Simulation summary

With RPBE against the same mixture relaxed again, we obtain for Sn₂Pt₂TaY [I4̄2d, No. 122] (compare: mixture) an energy in RPBE above the mixture of its competing phases of -43 meV per atom.
With RPBE against the same mixture relaxed again, we obtain for K5Li2Te2 [P4/nmm] (compare: mixture) an energy in RPBE above the mixture of its competing phases of 15 meV per atom.